HfF4 (100), reaction Hf* + F* + C2H6(g) → Hf(C2H5)* + HF(g) at a top Hf atom (originally bonded to 6 F), 1.52 nm^2 surface supercell; HSE06-D3(BJ)//r²SCAN+rVV10 (remark: not checked against measurements); energy change on ligand uptake 2.08 eV
F-terminated α-Al2O3(0001) (15.3 F/nm²), reaction Al* + F* + H2(g) → AlH* + HF(g) at a top Al atom (originally bonded to 3 O and 3 F), 1.37 nm^2 surface supercell; ωB97M-V//r²SCAN+rVV10 (remark: not checked against measurements); energy change on ligand uptake 2.11 eV
fluorine-passivated β-Ga2O3(010) with 11.6 fluorine atoms per nm², reaction Ga* + F* + Hacac(g) → Ga(acac)* + HF(g) at a top Ga atom (originally bonded to 3 F and 2 O), 1.37 nm^2 surface supercell; r²SCAN+rVV10 (remark: not checked against measurements; the surface is metastable, as it has a lower form); energy change on ligand uptake -1.06 eV
(100) surface of HfF4 with one extra HfF4 unit, reaction Hf(NH3)* + NH3(g) → Hf(NH3)2* at the added Hf atom (originally bonded to 6 F), 1.52 nm^2 surface supercell; r²SCAN+rVV10 (remark: not checked against measurements); energy change on ligand uptake -1.62 eV